Simulation summary

| formula | space group | system | theory | remark | result |
|---|---|---|---|---|---|
| Y5Al | P4/mmm | (101) surface, ending in Y over Y and YAl | r2SCAN | - | outer atoms move out from slab middle (Y) -0.21 Å |
| RuAl2 | Fddd | (111) surface, ending in Al over Al and Ru, from the bulk band edges | HSE06 | - | ionization potential 3.85 eV |
| MgMo3S4 | P-1 | S vacancy, 2i site at (0.4, 0.21, 0.14) | r2SCAN with HSE06 band edges | - | zero phonon line (hole capture at charge -1) 1.47 eV; relaxation energy (hole capture at charge -1) 0.38 eV; mean phonon energy (hole capture at charge -1) 16 meV; lower bound on the Huang Rhys factor (hole capture at charge -1) 23.0; classical barrier to nonradiative capture (hole capture at charge -1) 0.79 eV; emission peak if radiative (hole capture at charge -1) 1.09 eV |
| scheelite-type strontium tungstate | - | La dopant on a Sr site | r2SCAN with HSE06 band edges | further charges may be stable | transition level above valence band (+1/0) 4.65 eV; transition level below conduction band (+1/0) 1.39 eV |
| Ruddlesden-Popper Sr3Fe2O6(103) surface | - | terminated by 2 O, with Fe and Sr beneath, from the bulk band edges | r2SCAN+U | - | ionization potential 4.80 eV |
| TiSnO3 | P21/m | interstitial Sn | HSE06 | further charges may be stable | transition level above valence band (+4/+2) 1.19 eV; transition level below conduction band (+4/+2) 1.90 eV; transition level above valence band (+2/+1) 1.96 eV; transition level below conduction band (+2/+1) 1.13 eV; transition level above valence band (+1/0) 2.48 eV; transition level below conduction band (+1/0) 0.61 eV |
| V0.067B0.933N | P6_3/mmc | random solid solution | r2SCAN+rVV10 | - | volume 9.6 Å³ per atom |
| Al7S10 | R32 | (10-10) surface, ending in S (out of Al3S) over half a plane of S, Al (out of AlS), AlS2, S, S (out of AlS), half a plane of S, 3 Al (out of Al3S) and S, from the bulk band edges | r2SCAN | - | ionization potential 6.67 eV |
| Ba2CePtO6(110) surface | Fm-3m | terminated by 2 O, with Ba2CePtO2 beneath, from the bulk band edges | HSE06 | - | electron affinity 3.47 eV |
| zinc-blende GeSi | F-43m | Pt on Ge's site | r2SCAN with HSE06 band edges | - | emission width at 300 K (hole capture at charge -1) 0.20 eV |
| PbTiO3 | C2/c | F on O's site, site 8f at 0.14 0.22 0.85 | r2SCAN with HSE06 band edges | further charges may be stable | transition level above valence band (+1/0) 3.12 eV; transition level below conduction band (+1/0) 0.74 eV |
| double perovskite Ba2ScTaO6 | - | W dopant on a Ta site | HSE06 | - | transition level above valence band (+1/0) 3.58 eV; transition level below conduction band (+1/0) 1.08 eV; transition level above valence band (0/-1) 4.01 eV; transition level below conduction band (0/-1) 0.65 eV; transition level above valence band (-1/-2) 4.39 eV; transition level below conduction band (-1/-2) 0.26 eV |
| hexagonal yttrium indium oxide(10-10) surface | P6_3cm | O-terminated, with YInO, O and YInO3 beneath | r2SCAN | - | surface energy 1.25 J/m² |
| Bi2Se2S | R-3m | (0001) surface, ending in Se over Bi, from the bulk band edges | r2SCAN+rVV10 | - | ionization potential 5.72 eV |
| TiNb5C5(20-1) surface | C2/m | Nb3C2-terminated, with TiNb2C3 beneath | r2SCAN | - | work function 3.85 eV |
| Ba2Ir | C2/m | - | r2SCAN+rVV10 | - | nearest neighbours (Ir–Ir) 2.57 Å; nearest neighbours (Ba–Ir) 3.00 Å |